First-principles data

Crystal, Case, Theory, Remark, Result
(001)-oriented ferroelectric KNbO3 film (P4mm) sandwiched between short-circuited nickel-terminated NiAl(001) electrodes, "16 cation planes thick, ending in NbO2 below and KO above, CsCl-type NiAl strained to fit the film, abrupt single-domain model, polarized toward the top interface, at the interface that the polarization points toward", r2SCAN+rVV10, not checked against measurements, interplanar distance from the film's interfacial cation layer to the nearest electrode plane 2.35 Å; vertical buckling in the electrode's terminating layer at the interface 0.34 Å; total Bader charge in the interface-side half of the electrode slab 0.69 e/nm²; ⟨q_Bader⟩ of the film's outermost O atoms -1.16 e; largest outward offset of the film's O from its terminal cation layer 0.18 Å
FE Hf0.5Zr0.5O2(111) (Pca2_1) between (111)-oriented iridium plates with no voltage across them, "6 cation planes thick, ordered alloy, fcc Ir strained to fit the film, abrupt single-domain model, polarization counted from cubic fluorite, with 1 O removed for each outermost cation at its top interface, polarized toward the top interface, at the interface that the polarization points away from", r2SCAN+rVV10, not checked against measurements, interplanar distance from the film's interfacial cation layer to the nearest electrode plane 2.92 Å; vertical buckling in the electrode's terminating layer at the interface 0.14 Å; total Bader charge in the interface-side half of the electrode slab 0.52 e/nm²; ⟨q_Bader⟩ of the film's outermost O atoms -1.22 e; largest outward offset of the film's O from its terminal cation layer 0.98 Å
shorted metal-ferroelectric-metal structure of Pca2_1 Hf0.5Zr0.5O2(001) with O-terminated RuO2(100) as top and bottom electrodes, "8 cation planes thick, ordered alloy, rutile RuO2 strained to fit the film, abrupt single-domain model, polarization counted from cubic fluorite, with 1/2 O removed for each outermost cation at its top interface, polarized away from the top interface, at the interface that the polarization points toward", r2SCAN+rVV10, not checked against measurements; the film reconstructed here, interplanar distance from the film's interfacial cation layer to the nearest electrode plane 1.44 Å; vertical buckling in the electrode's terminating layer at the interface 0.58 Å; total Bader charge in the interface-side half of the electrode slab -2.71 e/nm²; ⟨q_Bader⟩ of the film's outermost O atoms -1.16 e; largest outward offset of the film's O from its terminal cation layer 1.21 Å
short-circuited Mo(110)/ZrO2(001)/Mo(110) capacitor with a polar Pca2_1 film, "8 cation planes thick, bcc Mo strained to fit the film, abrupt single-domain model, polarization counted from cubic fluorite, with 1 O added for each outermost cation at its top interface, polarized away from the top interface, at the interface that the polarization points away from", r2SCAN+rVV10, not checked against measurements, interplanar distance from the film's interfacial cation layer to the nearest electrode plane 3.10 Å; vertical buckling in the electrode's terminating layer at the interface 0.34 Å; total Bader charge in the interface-side half of the electrode slab 9.48 e/nm²; ⟨q_Bader⟩ of the film's outermost O atoms -1.16 e; largest outward offset of the film's O from its terminal cation layer 1.90 Å
a shorted capacitor of polar (Pca21) HfO2 (111) between Ni(111) electrodes, "6 cation planes thick, fcc Ni strained to fit the film, abrupt single-domain model, polarization counted from cubic fluorite, at the interface that the polarization points toward", r2SCAN+rVV10, not checked against measurements, interplanar distance from the film's interfacial cation layer to the nearest electrode plane 2.56 Å; vertical buckling in the electrode's terminating layer at the interface 0.51 Å; total Bader charge in the interface-side half of the electrode slab -0.69 e/nm²; mean magnetic moment in the electrode's first plane 0.65 μB; ⟨q_Bader⟩ of the film's outermost O atoms -1.27 e; largest outward offset of the film's O from its terminal cation layer 0.88 Å
a shorted capacitor of polar (Pca21) Hf0.5Zr0.5O2 (001) between Ti-ended TiN(111) electrodes, "8 cation planes thick, ordered alloy, rock-salt TiN strained to fit the film, abrupt single-domain model, polarization counted from cubic fluorite, with Hf in place of all the outermost cations at its top interface, polarized away from the top interface, at the interface that the polarization points away from", r2SCAN+rVV10, not checked against measurements; the film became distorted at an interface, interplanar distance from the film's interfacial cation layer to the nearest electrode plane 2.76 Å; vertical buckling in the electrode's terminating layer at the interface 0.18 Å; total Bader charge in the interface-side half of the electrode slab 6.17 e/nm²; ⟨q_Bader⟩ of the film's outermost O atoms -1.41 e; largest outward offset of the film's O from its terminal cation layer 1.64 Å
shorted metal-ferroelectric-metal structure of Pca2_1 ZrO2(001) with Ti-terminated TiN(111) as top and bottom electrodes, "8 cation planes thick, rock-salt TiN strained to fit the film, abrupt single-domain model, polarization counted from cubic fluorite, with 1/2 N added for each outermost cation at its top interface, polarized away from the top interface, at the interface that the polarization points toward", r2SCAN+rVV10, not checked against measurements; the film reconstructed here, interplanar distance from the film's interfacial cation layer to the nearest electrode plane 2.60 Å; vertical buckling in the electrode's terminating layer at the interface 0.28 Å; total Bader charge in the interface-side half of the electrode slab 5.69 e/nm²; ⟨q_Bader⟩ of the film's outermost O atoms -1.42 e; largest outward offset of the film's O from its terminal cation layer 1.52 Å
(0001)-oriented wurtzite Al0.86B0.14N between short-circuited nitrogen-terminated NbN(111) electrodes, "8 cation planes thick, ordered alloy with zigzag chains of the rarer cation, rock-salt NbN strained to fit the film, single domain, at the interface that the polarization points away from", r2SCAN+rVV10, not checked against measurements; an electrode reconstructed; an interface reacted, interplanar distance from the film's interfacial cation layer to the nearest electrode plane 3.34 Å; vertical buckling in the electrode's terminating layer at the interface 0.74 Å; total Bader charge in the interface-side half of the electrode slab 3.35 e/nm²; ⟨q_Bader⟩ of the film's outermost N atoms -2.17 e; largest outward offset of the film's N from its terminal cation layer 0.84 Å
a shorted capacitor of polar (Pca21) Hf0.5Zr0.5O2 (111) between Rh(111) electrodes, "6 cation planes thick, ordered alloy, fcc Rh strained to fit the film, abrupt single-domain model, polarization counted from cubic fluorite, with 1/2 H added for each outermost cation at its top interface, polarized away from the top interface, at the interface that the polarization points away from", r2SCAN+rVV10, not checked against measurements, interplanar distance from the film's interfacial cation layer to the nearest electrode plane 3.05 Å; vertical buckling in the electrode's terminating layer at the interface 0.17 Å; total Bader charge in the interface-side half of the electrode slab 1.55 e/nm²; ⟨q_Bader⟩ of the film's outermost H atoms -0.18 e; ⟨q_Bader⟩ of the film's outermost O atoms -1.23 e; largest outward offset of the film's H from its terminal cation layer 2.26 Å